Calculated properties

With r²SCAN with HSE06 band edges, we obtain for a missing Nb atom (VNb) in TiNb3O6 [No. 148] (in the growth that favours it most) (remark: further charges may be stable) a formation energy with Fermi level in mid gap of 2.93 eV.

With r²SCAN with HSE06 band edges, we obtain for a Tl-on-S antisite defect (TlS) in TlTaS3 [No. 62] (site 4c at 0.31 0.25 0.5) (remark: further charges may be stable) a zero phonon line (hole capture at charge +2) of 0.64 eV, a relaxation energy (hole capture at charge +2) of 0.41 eV, a mean phonon energy (hole capture at charge +2) of 23 meV, a lower bound on the Huang Rhys factor (hole capture at charge +2) of 18.1 and a classical barrier to nonradiative capture (hole capture at charge +2) of 0.03 eV.

Calculations on a random alloy of Al1.875As0.125O3 [R-3c] with r2SCAN (remark: The semilocal gap was 0.10 eV narrower at other k-points than at the end members' valleys, so the gap is too wide by about that) yield a volume of 8.7 Å³ per atom.

Calculations on the (100) face of MgGe2O5 [No. 2] (terminated by O over Mg, from the bulk band edges) with r2SCAN yield an electron affinity of 4.46 eV.

With r²SCAN with HSE06 band edges, we obtain for N incorporated on the O sublattice (NO) in CuNb13O33 [No. 12] (site 4i at 0.18 0 0.11, in the growth that favours it most) (remark: further charges may be stable; By its imaginary polar vibration the perfect crystal would distort at 0 K, and these numbers are for the undistorted form) a formation energy with Fermi level at valence band top (charge -1) of 4.48 eV.

With r²SCAN+rVV10 with HSE06 band edges, we obtain for a missing Mg atom (VMg) in zinc-blende magnesium selenide [No. 216] (remark: further charges may be stable) an emission width at 300 K (electron capture at charge -1) of 0.44 eV.

Calculations on interstitial Ti (Ti_i) diffusion in germanium (Ge) [No. 227] (diamond-cubic, q=+1, unpaired electrons: 3) with r2SCAN yield a migration barrier (in all three dimensions) of 1.24 eV.

Calculations on a randomly mixed alloy of SbxBi1−xTe (x = 0.25) [No. 164] with r²SCAN+rVV10 yield a formation energy of -0.20 eV per atom.

Calculations on a missing Mg atom (VMg) in Mg2Al4Si5O18 [No. 66] (in the growth that favours it most) with r²SCAN with HSE06 band edges (remark: further charges may be stable) yield a formation energy with Fermi level at valence band top (charge +2) of 6.44 eV, a formation energy with Fermi level at valence band top (charge -1) of 5.93 eV and a formation energy with Fermi level at valence band top (charge -2) of 9.01 eV.

Calculations on the (100) surface of Na2O2·8H2O [C2/c] (ending in H over O, from the bulk band edges) with HSE06 yield an ionization potential of 5.52 eV.

With HSE06, we obtain for F in an interstitial position adjacent to Al incorporated on the Zn sublattice (F_i–Al_Zn) in IGZO (InGaZnO4) [No. 10] (an ordered alloy) (remark: the host may rearrange around Al_Zn–F_i(+1); F_i can rearrange into a lower defect) a binding energy (positive if they attract) (Fermi level at the valence band's top) of -0.12 eV.

Calculations on the (101) face of ordered CuIn0.5Al0.5Te2 [No. 82] (terminated by Cu over Te and Cu and, on the other side, terminated by Te over Al) with r²SCAN+rVV10 yield a mean surface energy of 0.56 J/m² and a mean tensile surface stress averaged over directions of 0.2 N/m.

Calculations on Zr incorporated on the Al sublattice adjacent to Zn incorporated on the Al sublattice (ZrAl–ZnAl) in alpha-alumina with HSE06 (remark: shallow levels aren't counted) yield a highest stable charge of 2 e.

Calculations on the (110) face of Ti3TaN4 [No. 221] (terminated by a half layer of Ti2N2 over TiTaN2) with r2SCAN yield a tensile surface stress averaged over directions of 3.2 N/m.

Calculations on a randomly mixed alloy of InxSc1−xTaO4 (x = 0.9) [No. 13] with HSE06 yield a gaps to the conduction edge at other points (near k = (0.12, 0, −0.36)) of 5.55 eV, a gaps to the conduction edge at other points (zone-boundary point k = (0, 0.5, 0)) of 5.61 eV, a gaps to the conduction edge at other points (near k = (0.27, 0.5, −0.36)) of 5.62 eV, a gaps to the conduction edge at other points (Γ) of 5.71 eV, a gaps to the conduction edge at other points (near k = (0.36, 0, 0.39)) of 5.74 eV and a gaps to the conduction edge at other points (near k = (0.05, 0.5, −0.34)) of 5.78 eV.

Calculations on Li on Ho's site in Li6Ho(BO3)3 [P21/c] with r²SCAN with HSE06 band edges (remark: further charges may be stable) yield a zero phonon line (electron capture at charge -1) of 3.99 eV, a relaxation energy (electron capture at charge -1) of 1.38 eV, a mean phonon energy (electron capture at charge -1) of 93 meV, a lower bound on the Huang Rhys factor (electron capture at charge -1) of 14.9, a classical barrier to nonradiative capture (electron capture at charge -1) of 1.22 eV and an emission peak if radiative (electron capture at charge -1) of 2.60 eV.